First-principles data

3C-carborundum, Ir atom occupying a C lattice site, q = +1, defect density 1×10²⁰ cm⁻³, without phonon-carrier scattering; HSE06 (partly with r2SCAN force constants) + T-matrix and Boltzmann transport (remark: the same calculation in r2SCAN missed its lab check on dopants that give free carriers; the defect's scattering is probably a little low; from a small supercell, whose images affect the defect strongly); mean phonon-defect scattering rate τ⁻¹ at a frequency of 2 THz: 14 ns⁻¹; mean phonon-defect scattering rate τ⁻¹ at a frequency of 3 THz: 480 ns⁻¹; mean phonon-defect scattering rate τ⁻¹ at a frequency of 4 THz: 38 ns⁻¹; mean phonon-defect scattering rate τ⁻¹ at a frequency of 6 THz: 37 ns⁻¹; mean phonon-defect scattering rate τ⁻¹ at a frequency of 8 THz: 110 ns⁻¹; mean phonon-defect scattering rate τ⁻¹ at a frequency of 12 THz: 110 ns⁻¹
wurtzite aluminium nitride (P63mc, no. 186), Li atom occupying an Al lattice site, q = -2, defect density 1×10²⁰ cm⁻³, without phonon-carrier scattering; PBEsol (partly with r2SCAN force constants) + T-matrix and Boltzmann transport (remark: the same calculation in r2SCAN missed its lab check on dopants that give free carriers; the defect's scattering is probably a little low); mean phonon-defect scattering rate τ⁻¹ at a frequency of 2 THz: 0.39 ns⁻¹; mean phonon-defect scattering rate τ⁻¹ at a frequency of 3 THz: 2.0 ns⁻¹; mean phonon-defect scattering rate τ⁻¹ at a frequency of 4 THz: 6.0 ns⁻¹; mean phonon-defect scattering rate τ⁻¹ at a frequency of 6 THz: 35 ns⁻¹; mean phonon-defect scattering rate τ⁻¹ at a frequency of 8 THz: 72 ns⁻¹; mean phonon-defect scattering rate τ⁻¹ at a frequency of 12 THz: 68 ns⁻¹
boron nitride (BN) (F-43m, no. 216), C atom occupying a N lattice site, q = -1, defect density 1×10²⁰ cm⁻³, without phonon-carrier scattering; HSE06 (partly with r2SCAN force constants) + T-matrix and Boltzmann transport (remark: the same calculation in r2SCAN missed its lab check on dopants that give free carriers; the defect's scattering is probably a little low); mean phonon-defect scattering rate τ⁻¹ at a frequency of 3 THz: 0.0014 ns⁻¹; mean phonon-defect scattering rate τ⁻¹ at a frequency of 4 THz: 0.0049 ns⁻¹; mean phonon-defect scattering rate τ⁻¹ at a frequency of 6 THz: 0.028 ns⁻¹; mean phonon-defect scattering rate τ⁻¹ at a frequency of 8 THz: 0.092 ns⁻¹; mean phonon-defect scattering rate τ⁻¹ at a frequency of 12 THz: 0.39 ns⁻¹; mean phonon-defect scattering rate τ⁻¹ at a frequency of 16 THz: 1.4 ns⁻¹
zinc blende gallium monoarsenide, Cr atom occupying a Ga lattice site, q = -1, S = 4/2, without phonon–carrier scattering, n_def = 1×10²⁰ cm⁻³; HSE06 (partly with r2SCAN force constants) + T-matrix and Boltzmann transport (remark: the same calculation in r2SCAN missed its lab check on dopants that give free carriers; the defect's scattering is probably a little low; leaves out scattering by the defect's spin or reorientation; rough, as its electronic state depends on the k-points); mean phonon-defect scattering rate τ⁻¹ at a frequency of 0.5 THz: 0.87 ns⁻¹; mean phonon-defect scattering rate τ⁻¹ at a frequency of 1 THz: 89 ns⁻¹; mean phonon-defect scattering rate τ⁻¹ at a frequency of 1.5 THz: 93 ns⁻¹; mean phonon-defect scattering rate τ⁻¹ at a frequency of 2 THz: 88 ns⁻¹; mean phonon-defect scattering rate τ⁻¹ at a frequency of 3 THz: 46 ns⁻¹; mean phonon-defect scattering rate τ⁻¹ at a frequency of 4 THz: 7.2 ns⁻¹
α-gallium sesquioxide, Sb atom occupying a Ga lattice site, neutral charge state, defect density 1×10²⁰ cm⁻³; HSE06 (partly with r2SCAN force constants) + T-matrix and Boltzmann transport (remark: the same calculation in r2SCAN missed its lab check); mean phonon-defect scattering rate τ⁻¹ at a frequency of 1.5 THz: 1.7 ns⁻¹; mean phonon-defect scattering rate τ⁻¹ at a frequency of 2 THz: 6.3 ns⁻¹; mean phonon-defect scattering rate τ⁻¹ at a frequency of 3 THz: 110 ns⁻¹; mean phonon-defect scattering rate τ⁻¹ at a frequency of 4 THz: 100 ns⁻¹; mean phonon-defect scattering rate τ⁻¹ at a frequency of 6 THz: 62 ns⁻¹; mean phonon-defect scattering rate τ⁻¹ at a frequency of 8 THz: 120 ns⁻¹
diamond cubic elemental silicon, substitutional vanadium dopant, q = -1, S = 2/2, without phonon–carrier scattering, n_def = 1×10²⁰ cm⁻³; r2SCAN + T-matrix and Boltzmann transport (remark: this method missed its lab check on dopants that give free carriers; leaves out scattering by the defect's spin or reorientation); mean phonon-defect scattering rate τ⁻¹ at a frequency of 1 THz: 0.19 ns⁻¹; mean phonon-defect scattering rate τ⁻¹ at a frequency of 1.5 THz: 1.1 ns⁻¹; mean phonon-defect scattering rate τ⁻¹ at a frequency of 2 THz: 4.4 ns⁻¹; mean phonon-defect scattering rate τ⁻¹ at a frequency of 3 THz: 200 ns⁻¹; mean phonon-defect scattering rate τ⁻¹ at a frequency of 4 THz: 200 ns⁻¹; mean phonon-defect scattering rate τ⁻¹ at a frequency of 6 THz: 110 ns⁻¹
carbon (C) (Fd-3m, no. 227), substitutional Y dopant, q = -1, defect density 1×10²⁰ cm⁻³, without phonon-carrier scattering; r2SCAN + T-matrix and Boltzmann transport (remark: this method missed its lab check on dopants that give free carriers); mean phonon-defect scattering rate τ⁻¹ at a frequency of 4 THz: 1500 ns⁻¹; mean phonon-defect scattering rate τ⁻¹ at a frequency of 6 THz: 32 ns⁻¹; mean phonon-defect scattering rate τ⁻¹ at a frequency of 8 THz: 36 ns⁻¹; mean phonon-defect scattering rate τ⁻¹ at a frequency of 12 THz: 90 ns⁻¹; mean phonon-defect scattering rate τ⁻¹ at a frequency of 16 THz: 180 ns⁻¹; mean phonon-defect scattering rate τ⁻¹ at a frequency of 24 THz: 140 ns⁻¹
zinc-blende GeSi (F-43m), Au on Si's site, ordered model, charge -1, no free-carrier scattering, 1e20 defects/cm³; HSE06 (partly with r2SCAN force constants) + T-matrix and Boltzmann transport (remark: the same calculation in r2SCAN missed its lab check on dopants that give free carriers; rough, as its electronic state depends on the k-points; the real, disordered material conducts heat much less well; the force constants are rough); mean phonon-defect scattering rate τ⁻¹ at a frequency of 0.5 THz: 0.20 ns⁻¹; mean phonon-defect scattering rate τ⁻¹ at a frequency of 1 THz: 6.3 ns⁻¹; mean phonon-defect scattering rate τ⁻¹ at a frequency of 1.5 THz: 360 ns⁻¹; mean phonon-defect scattering rate τ⁻¹ at a frequency of 2 THz: 200 ns⁻¹; mean phonon-defect scattering rate τ⁻¹ at a frequency of 3 THz: 110 ns⁻¹; mean phonon-defect scattering rate τ⁻¹ at a frequency of 4 THz: 95 ns⁻¹
diamond-cubic germanium (Fd-3m, no. 227), interstitial F, q = -1, defect density 1×10²⁰ cm⁻³, without phonon-carrier scattering; r2SCAN + T-matrix and Boltzmann transport (remark: this method missed its lab check on dopants that give free carriers); mean phonon-defect scattering rate τ⁻¹ at a frequency of 0.5 THz: 0.0061 ns⁻¹; mean phonon-defect scattering rate τ⁻¹ at a frequency of 1 THz: 0.12 ns⁻¹; mean phonon-defect scattering rate τ⁻¹ at a frequency of 1.5 THz: 1.5 ns⁻¹; mean phonon-defect scattering rate τ⁻¹ at a frequency of 2 THz: 53 ns⁻¹; mean phonon-defect scattering rate τ⁻¹ at a frequency of 3 THz: 26 ns⁻¹; mean phonon-defect scattering rate τ⁻¹ at a frequency of 4 THz: 6.8 ns⁻¹
B4 zinc monoxide, Al atom occupying a Zn lattice site, q = +1, defect density 1×10²⁰ cm⁻³, without phonon-carrier scattering; PBEsol (partly with r2SCAN force constants) + T-matrix and Boltzmann transport (remark: the same calculation in r2SCAN missed its lab check on dopants that give free carriers; the defect's scattering is probably a little low); mean phonon-defect scattering rate τ⁻¹ at a frequency of 1.5 THz: 1.2 ns⁻¹; mean phonon-defect scattering rate τ⁻¹ at a frequency of 2 THz: 3.4 ns⁻¹; mean phonon-defect scattering rate τ⁻¹ at a frequency of 3 THz: 22 ns⁻¹; mean phonon-defect scattering rate τ⁻¹ at a frequency of 4 THz: 41 ns⁻¹
3C-gallium monophosphide, F atom occupying a P lattice site, 1×10²⁰ cm⁻³ defects in the +2 charge state, F displaced from the lattice site on relaxation, without phonon–carrier scattering; HSE06 (partly with r2SCAN force constants) + T-matrix and Boltzmann transport (remark: the same calculation in r2SCAN missed its lab check on dopants that give free carriers; the defect's scattering is probably a little low); mean phonon-defect scattering rate τ⁻¹ at a frequency of 0.5 THz: 0.064 ns⁻¹; mean phonon-defect scattering rate τ⁻¹ at a frequency of 1 THz: 1.3 ns⁻¹; mean phonon-defect scattering rate τ⁻¹ at a frequency of 1.5 THz: 9.8 ns⁻¹; mean phonon-defect scattering rate τ⁻¹ at a frequency of 2 THz: 56 ns⁻¹; mean phonon-defect scattering rate τ⁻¹ at a frequency of 3 THz: 78 ns⁻¹
periclase (magnesium monoxide), As atom occupying an O lattice site, q = -1, defect density 1×10²⁰ cm⁻³, without phonon-carrier scattering; PBEsol (partly with r2SCAN force constants) + T-matrix and Boltzmann transport (remark: the same calculation in r2SCAN missed its lab check on dopants that give free carriers; the defect's scattering is probably a little low); mean phonon-defect scattering rate τ⁻¹ at a frequency of 2 THz: 1.1 ns⁻¹; mean phonon-defect scattering rate τ⁻¹ at a frequency of 3 THz: 7.5 ns⁻¹; mean phonon-defect scattering rate τ⁻¹ at a frequency of 4 THz: 86 ns⁻¹; mean phonon-defect scattering rate τ⁻¹ at a frequency of 6 THz: 350 ns⁻¹; mean phonon-defect scattering rate τ⁻¹ at a frequency of 8 THz: 180 ns⁻¹; mean phonon-defect scattering rate τ⁻¹ at a frequency of 12 THz: 280 ns⁻¹
corundum (aluminum(III) oxide), interstitial N, q = -3, defect density 1×10²⁰ cm⁻³, without phonon-carrier scattering; r2SCAN + T-matrix and Boltzmann transport (remark: this method missed its lab check on dopants that give free carriers; the defect's scattering is probably a little low); mean phonon-defect scattering rate τ⁻¹ at a frequency of 2 THz: 1.0 ns⁻¹; mean phonon-defect scattering rate τ⁻¹ at a frequency of 3 THz: 6.4 ns⁻¹; mean phonon-defect scattering rate τ⁻¹ at a frequency of 4 THz: 36 ns⁻¹; mean phonon-defect scattering rate τ⁻¹ at a frequency of 6 THz: 300 ns⁻¹; mean phonon-defect scattering rate τ⁻¹ at a frequency of 8 THz: 230 ns⁻¹; mean phonon-defect scattering rate τ⁻¹ at a frequency of 12 THz: 270 ns⁻¹
IGZO (ZnInGaO4) (R3m, no. 160), Zr atom occupying a Ga lattice site, ordered structure, +1 charge state, defect concentration 1×10²⁰ cm⁻³, electron-phonon scattering neglected; HSE06 (partly with r2SCAN force constants) + T-matrix and Boltzmann transport (remark: the same calculation in r2SCAN missed its lab check on dopants that give free carriers; the defect's scattering is probably a little low; the real, disordered material conducts heat much less well); mean phonon-defect scattering rate τ⁻¹ at a frequency of 0.5 THz: 0.0044 ns⁻¹; mean phonon-defect scattering rate τ⁻¹ at a frequency of 1 THz: 0.075 ns⁻¹; mean phonon-defect scattering rate τ⁻¹ at a frequency of 1.5 THz: 0.42 ns⁻¹; mean phonon-defect scattering rate τ⁻¹ at a frequency of 2 THz: 1.6 ns⁻¹; mean phonon-defect scattering rate τ⁻¹ at a frequency of 3 THz: 36 ns⁻¹; mean phonon-defect scattering rate τ⁻¹ at a frequency of 4 THz: 30 ns⁻¹